Computed values

Calculations on HfZrTi2N4 (space group I-4m2) with r²SCAN yield a D(E) averaged from about 0.4 eV below to about 0.4 eV above E_F of 0.406 states/eV per atom.

With LDA, we obtain for neutral interstitial H (H_i) in Cu3Au-type HfRh3 (supercell size: 32 atoms) a D(E) averaged from about 0.4 eV below to about 0.4 eV above E_F of 0.861 states/eV per atom.

With GFN1-xTB (tight binding), we obtain for a Cl substitutional on S (ClS) (next to 3 Zr) in MoS4Zr (space group P-6m2) (1 of 16 replaced) (remark: doubtful: it relaxed to a cell whose proportions differ from the given one's by over 8%) a D(E) averaged from about 0.4 eV below to about 0.4 eV above E_F of 0.295 states/eV per atom.

Calculations on a Bi substitutional on W (BiW) in NbS2Se2W (space group P3m1) (1 of 4 replaced) with LDA (remark: doubtful) yield a D(E) averaged from about 0.4 eV below to about 0.4 eV above E_F of 0.548 states/eV per atom.

Calculations on Si2TiZr (space group Pmn21) (with -3% equibiaxial strain parallel to (001) in the ordered crystal's frame) with GGA-PBEsol yield a D(E) averaged from about 0.4 eV below to about 0.4 eV above E_F of 0.365 states/eV per atom.

With GGA-PBEsol, we obtain for a neutral Zr monovacancy (VZr) (site 2 of 2) in CrN5Zr4 (space group Immm) (supercell size: 30 atoms) a D(E) averaged from about 0.4 eV below to about 0.4 eV above E_F of 0.317 states/eV per atom, a spin polarisation of the electronic states near the Fermi level of 6.90 %, a total spin moment m_s of the cell of 7.503 Bohr magnetons and a maximum site-projected spin moment of 2.161 Bohr magnetons.

With r²SCAN, we obtain for neutral antisite Th on the Pt sublattice (ThPt) (4-fold site) in Pt2Si2Th (space group P4/nmm) (supercell size: 30 atoms) a D(E) averaged from about 0.4 eV below to about 0.4 eV above E_F of 0.343 states/eV per atom.

With GGA-PBEsol, we obtain for Zn substituting for Ga in PtGa2 (space group I4/mmm) (under -0.8% of biaxial strain in the (001) plane, 6.25% Zn) a D(E) averaged from about 0.4 eV below to about 0.4 eV above E_F of 0.376 states/eV per atom.

Calculations on Hf3Zr2N5 (space group C2/m) with r²SCAN yield a D(E) averaged from about 0.4 eV below to about 0.4 eV above E_F of 0.305 states/eV per atom.

With GGA-PBEsol, we obtain for BaHgPb (space group C2/m) a D(E) averaged from about 0.4 eV below to about 0.4 eV above E_F of 0.334 states/eV per atom.

Calculations on NbSSe (space group P3m1) with LDA (remark: doubtful) yield a D(E) averaged from about 0.4 eV below to about 0.4 eV above E_F of 0.684 states/eV per atom.

Calculations on MoTe4W (space group Pmn21) with optB86b-vdW yield a D(E) averaged from about 0.4 eV below to about 0.4 eV above E_F of 0.336 states/eV per atom.

Calculations on a neutral O interstitial in HfZrH4 (space group Imma) (24-atom cell) with GGA-PBEsol yield a D(E) averaged from about 0.4 eV below to about 0.4 eV above E_F of 0.245 states/eV per atom.

With GGA-PBEsol, we obtain for BiTaN2S (space group P-6m2) a D(E) averaged from about 0.4 eV below to about 0.4 eV above E_F of 0.153 states/eV per atom.

With GGA-PBE, we obtain for an O substitutional on N (ON) (site 2 of 2) in CN4Ti5 (space group R-3m) (25% O-doped) a D(E) averaged from about 0.4 eV below to about 0.4 eV above E_F of 0.457 states/eV per atom.

With LDA, we obtain for a neutral native Sn interstitial (Sn_i) in As3Sn4 (space group R-3m) (supercell size: 28 atoms) (remark: doubtful) a D(E) averaged from about 0.4 eV below to about 0.4 eV above E_F of 0.290 states/eV per atom.

Calculations on a B substitutional on C (BC) in 211 MAX phase AlCNb2 (25% B-doped) with rSCAN yield a D(E) averaged from about 0.4 eV below to about 0.4 eV above E_F of 0.357 states/eV per atom.

With GGA-PBE, we obtain for a neutral H interstitial in Pd2Si (space group P31m) (27-atom cell) a D(E) averaged from about 0.4 eV below to about 0.4 eV above E_F of 0.165 states/eV per atom.

Calculations on a Mo substitutional on Bi (MoBi) (site 2 of 4) in Bi2Se (space group P-3m1) (12.5% Mo-doped) with GGA-PBE (remark: doubtful: the run may have ended in a false, metastable or unconverged electronic or spin state) yield a D(E) averaged from about 0.4 eV below to about 0.4 eV above E_F of 0.707 states/eV per atom, a total spin moment m_s of the cell of 0.001 Bohr magnetons and a maximum site-projected spin moment of 0.001 Bohr magnetons.

With AM05+SOC, we obtain for Sn5Si3Ge2 (space group R3m) a D(E) averaged from about 0.4 eV below to about 0.4 eV above E_F of 0.170 states/eV per atom.

Calculations on As2Co2Sr (space group I4/mmm) with r²SCAN yield a D(E) averaged from about 0.4 eV below to about 0.4 eV above E_F of 0.591 states/eV per atom, a spin polarisation of the electronic states near the Fermi level of 18.90 % and a maximum site-projected spin moment of 0.652 Bohr magnetons.

Calculations on alpha-Ta2C (space group P-3m1) with r²SCAN yield a D(E) averaged from about 0.4 eV below to about 0.4 eV above E_F of 0.231 states/eV per atom.

Calculations on MoSe4Ta (space group P-6m2) (-0.75% biaxial strain in the (0001) plane) with r2SCAN+rVV10 yield a D(E) averaged from about 0.4 eV below to about 0.4 eV above E_F of 0.347 states/eV per atom.

With LDA, we obtain for AlCo2 (space group P-3m1) a D(E) averaged from about 0.4 eV below to about 0.4 eV above E_F of 1.105 states/eV per atom, a spin polarisation of the electronic states near the Fermi level of -50.67 % and a maximum site-projected spin moment of 1.492 Bohr magnetons.

Calculations on a Li substitutional on Zn (LiZn) in CZn2 (space group Pnnm) (1 of 16 replaced) with r²SCAN yield a D(E) averaged from about 0.4 eV below to about 0.4 eV above E_F of 0.134 states/eV per atom.

Calculations on an atomically thin sheet of S2Ta with GGA-PBEsol yield a D(E) averaged from about 0.4 eV below to about 0.4 eV above E_F of 0.444 states/eV per atom.

With GGA-PBE, we obtain for a neutral Ta vacancy (site 1 of 3) in ZrTa5C6 (space group P-3m1) (36-atom cell) a D(E) averaged from about 0.4 eV below to about 0.4 eV above E_F of 0.272 states/eV per atom.

With GGA-PBE, we obtain for Cr4NiSe8Zn (space group F-43m) (remark: doubtful) a D(E) averaged from about 0.4 eV below to about 0.4 eV above E_F of 0.398 states/eV per atom, a spin polarisation of the electronic states near the Fermi level of 74.03 %, a maximum site-projected spin moment of 2.878 Bohr magnetons and a ΔH_mix relative to NiCr2Se4 (Fd-3m) and ZnCr2Se4 (Fd-3m) of 9.355 meV atom⁻¹.

Calculations on a Si substitutional on P (SiP) (next to 6 Nb) in AsNb2P3Ta2 (space group Pmm2) (8.33% Si-doped) with GGA-PBEsol yield a D(E) averaged from about 0.4 eV below to about 0.4 eV above E_F of 0.257 states/eV per atom.

With WC, we obtain for Li2AuCd (space group Fm-3m) a D(E) averaged from about 0.4 eV below to about 0.4 eV above E_F of 0.291 states/eV per atom.

With r²SCAN, we obtain for ThGeSe (space group I4/mmm) a D(E) averaged from about 0.4 eV below to about 0.4 eV above E_F of 0.187 states/eV per atom.

With SCAN, we obtain for a neutral Mo monovacancy (VMo) in MoNbSe4 (space group P-6m2) (supercell size: 24 atoms) a D(E) averaged from about 0.4 eV below to about 0.4 eV above E_F of 0.671 states/eV per atom.